FeLa2O6Ti (#123) (same cell size and shape as La2FeAlO6) was studied in PBE, where its theoretical band-gap energy equals 0.00 eV.

Within HSE06@PBE, SnSiO4 (Cmmm) (+1.6% biaxial strain in the (100) plane, other dimensions held) is found to have a theoretical band-gap energy of 3.27 eV.

Within r2SCAN, Co2NiSi (#225) is found to have a theoretical band-gap energy of 0.00 eV.

Within PBEsol, NbO5V (#8) is found to have a theoretical band-gap energy of 1.69 eV.

Fe2Ni3Pt3 (#47) was studied in PBE, where its theoretical band-gap energy equals 0.00 eV.

Within PBE+D3, In3P2As (P3m1) (+2% biaxial strain in the (0001) plane, other dimensions held) is found to have a theoretical band-gap energy of 0.00 eV.

In2SeS (P3m1) (at 1.5 GPa) was studied in HSE06@PBE, where its theoretical band-gap energy equals 1.21 eV.

Within GW (G₀W₀@PBE), orthorhombic BF4Na is found to have a theoretical band-gap energy of 12.50 eV.

CGeO8Si2 (#143) (at 10 GPa) was studied in PBEsol+D3(BJ), where its theoretical band-gap energy equals 4.41 eV.

Within PBEsol, ReMoO6 (P4mm) (+2% uniaxial strain along [100]) is found to have a theoretical band-gap energy of 0.00 eV.

AlAsInSb (#156) was studied in PBE+D3(BJ) (remark: doubtful: so small a gap may close between the k-points), where its theoretical band-gap energy equals 0.07 eV.

Within r2SCAN, NbW3Mo2 (Amm2) is found to have a theoretical band-gap energy of 0.00 eV.

AlLiO2 (#156) was studied in PBEsol0, where its theoretical band-gap energy equals 4.25 eV.

Within r2SCAN+rVV10, Au3Pd (#187) is found to have a theoretical band-gap energy of 0.00 eV.

CdMgO4Zn2 (#156) (at 16 GPa) was studied in HSE06@PBE, where its theoretical band-gap energy equals 2.13 eV.

Within PBE, PdPt5Ge3 (Amm2) is found to have a theoretical band-gap energy of 0.00 eV.

HfPtSn (F-43m) was studied in B3PW91, where its theoretical band-gap energy equals 1.90 eV.

When SSeZr (P-3m1) is measured, the band gap is 1.46 eV (single crystal, n-type, approximate). SSeZr (#156) was studied in rev-vdW-DF2, where its theoretical band-gap energy equals 0.46 eV.

Co3Mn3Pt2 (#99) (biaxially strained by +2% in the (001) plane) was studied in PBE (remark: not the ground state), where its theoretical band-gap energy equals 0.00 eV.

Experiment gives HfS2 (P-3m1) a band gap of 1.96 eV (n-type). Within GW (G₀W₀@LDA), 1T-HfS2 (P-3m1) (+0.8% biaxial strain in the (0001) plane) is found to have a theoretical band-gap energy of 1.87 eV.

Within TASK, Ca2H3NO6 (#189) is found to have a theoretical band-gap energy of 3.88 eV.

A two-dimensional crystal of Bi3SbSe6 was studied in LAK, where its theoretical band-gap energy equals 1.28 eV.

Hf2Sn2Se3S5 (Cm) (+3% shear strain between [010] and [100]) was studied in HSE06 (remark: doubtful: the step to a band edge, which was taken from another method's bands, may not hold here), where its theoretical band-gap energy equals 0.00 eV.

In experiments on unstrained O2Zr (tetragonal, P42/nmc), the band gap is 5.78 eV (direct). O2Zr (#137) ([110]–[001] shear strain: +2.25%) was studied in HSE06@PBE, where its theoretical band-gap energy equals 6.10 eV.